Simulation summary

* MgLu3Rh3Cu2 in Amm2: PET-OMAD-S (machine-learned potential) enthalpy of formation -0.53 eV/atom
* AuPd8 (100) surface in No. 139, 8.3 Å thin film: GGA-PBEsol E_surf 1.97 J m-2
* Ga5MnSc6 (001) surface in No. 71, 13.9 Å thin film: GGA-PBEsol WF 4.00 eV
* Ag2Pt3 (10-11) surface in No. 166, 9.6 Å thin film: r²SCAN+SOC (remark: doubtful: it includes the strain energy of another functional's geometry) E_surf 1.66 J m-2